Computed values

shorted capacitor of polar (Pca21) Hf0.5Zr0.5O2 (001) on Ti-ended TiN(111) and under Nb-ended NbN(111), 8 cation planes thick, ordered alloy, rock-salt TiN and rock-salt NbN strained to fit the film, abrupt single-domain model, polarization counted from cubic fluorite, polarized toward the top interface, at the interface that the polarization points toward
functional: r2SCAN+rVV10
remark: not checked against measurements; an electrode reconstructed; the film reconstructed here
areal density of contacts from the film's Hf to the electrode's N: 1.3 per nm²
shortest length of contacts from the film's Hf to the electrode's N: 2.35 Å
mean length of contacts from the film's Hf to the electrode's N: 2.35 Å
areal density of contacts from the film's Hf to the electrode's Nb: 12.6 per nm²
shortest length of contacts from the film's Hf to the electrode's Nb: 2.88 Å
mean length of contacts from the film's Hf to the electrode's Nb: 3.39 Å